Simulation summary

r²SCAN predicts that Fe in an interstitial position (Fe$_{i}$) in HZO (P2$_1$, #4) (an ordered alloy) (remark: this charge state isn't settled) has a nearest-neighbour Fe–O distance, charge state +2 of 1.91 Å and a nearest-neighbour Fe–O distance, charge state 0 of 1.89 Å.